Calculated properties

Ca2 Mn1 O6 V1 [P2₁/m, monoclinic]
functional: r2SCAN+U
elastic constant (C46): 7.1 GPa